| formula | space group | case | method | remark | highest zone-center phonon [cm⁻¹] |
|---|---|---|---|---|---|
| VRu2 | Immm, no. 71 | (100) plane strained biaxially by -1.6% | DFT-PBEsol | without LO-TO splitting | 246 |
| Ti2SnS3Se3 | P3m1 | - | rVV10 | without LO-TO splitting | 347 |